a-SiO2 with an OH site density of 4.1 sites/nm², reaction O-H* + Hf(NMe2)4 → O-Hf(NMe2)3* + HNMe2 (Hf(NMe2)4 = tetrakis(dimethylamido)hafnium) at a full inhibitor layer of 2,2,6,6-tetramethyl-3,5-heptanedione (enol) (bound by Hthd + OH* → C11H19O2* + H2O; 1.4 per nm²), 1.45 nm² supercell
functional: HSE06-D3(BJ)//r²SCAN+rVV10
remark: not checked against measurements; from a constrained structure, not a true saddle; one patch of a glass that a learned potential made; the reference layer relaxed to a lower form; the slab has a lower form
ΔETS (vs. separated reactants): 0.37 eV
Ea from the adsorbed state: 1.27 eV

pristine Ru(0001), reaction Ru(dmbd)(CO)3 → Ru(dmbd)(CO)2* + CO* (Ru(dmbd)(CO)3 = tricarbonyl(2,3-dimethylbutadiene)ruthenium) at a full inhibitor layer of pyridine (bound by pyridine → pyridine*; 2.5 per nm²), 1.57 nm² supercell
functional: r²SCAN+rVV10
remark: not checked against measurements; other bonds change too; the inhibitors move aside, over an unknown barrier; the top may be a constrained point on the way into the layer
ΔETS (vs. separated reactants): 1.14 eV